Compound & System & Theory & Remark & ¹⁷O C_Q [MHz] \\
\hline
a-In-Ga-O (cation ratio In:Ga = 1:5) & O atom (bonded to 3 Ga at 1.88 to 1.95 Å) (the lower in coupling of 2 such), melt-quench model no. 8, without defects & r2SCAN with semicore states & such values missed their lab check; a learned potential made the glass & 4.63 \\